DFT results

## Lu₅Si₃B in P6₃/mcm
r²SCAN results
permittivity at 633 nm (ε1): 2.4
permittivity at 633 nm (ε2): 17

## Co2Pt3Cu in P4/mmm
r²SCAN results
net magnetic moment: 0.86 μB per atom

## NiPt8Au2 in C2/m
r²SCAN results
electrons per atom (filled shells, Ni 3d): 8.6
band centre from the Fermi level (filled shells, Ni 3d): -2.52 eV
electrons per atom (filled shells, Pt 5d): 9.0
band centre from the Fermi level (filled shells, Pt 5d): -3.24 eV
electrons per atom (filled shells, Au 5d): 9.7
band centre from the Fermi level (filled shells, Au 5d): -4.42 eV

## Sr₅Bi₂OS in P4/mmm
r²SCAN+rVV10 shifted to the HSE06 gap results
refractive index at 589 nm (across c): 3.22
refractive index at 589 nm (along c): 3.39

## Rb8OBr3Cl3 in R-3m
r²SCAN+rVV10 results
mean Bader charge (Rb): 0.82 e
mean Bader charge (O): -1.50 e
mean Bader charge (Br): -0.84 e
mean Bader charge (Cl): -0.86 e

## Cs₃Rh₂H₉ in P6₃/mmc
r²SCAN results
volume: 18.8 Å³ per atom

## CaFe₂Br₈ in C2/m
r²SCAN+U+rVV10 shifted to the HSE06 gap results
refractive index at long wavelengths: 1.92
electronic permittivity: 3.69
refractive index at 589 nm: 2.04
birefringence at long wavelengths: 0.123
birefringence at 589 nm: 0.187
Abbe number: 7.6

## Rb₂CuCl₃F in Amm2
r²SCAN+rVV10 results
electron density of states mass: 13 m_e
effective density of conduction states at 300 K: 1.2e+21 per cm³
distance to the next conduction band of its spin: 2.69 eV
hole mass: 5.5 m_e
hole density of states mass: 10 m_e
effective density of valence states at 300 K: 8e+20 per cm³